| formula | space group | theory | remark | result |
|---|---|---|---|---|
| (100) SnSr3O5 surface | I4/mcm, tetragonal | HSE06, as a correction to r²SCAN+rVV10 | a learned potential puts a cut that couldn't be used 0.15 J/m² lower; the crystal distorts in a learned potential | ionisation energy by HSE06 2.45 eV; electron affinity by HSE06 -0.25 eV |
| Cd5Ag5Mg2 | C2/m, monoclinic | r²SCAN | - | magnetic moment 0.00 μB per atom |
| MoBrCl3 | P-1 | r²SCAN+U+rVV10 | - | density 3.63 g/cm³; energy above competing phases 125 meV/atom |
| MgCa3O4 | Pm-3m, cubic | r²SCAN | - | volume 12.9 Å³ per atom |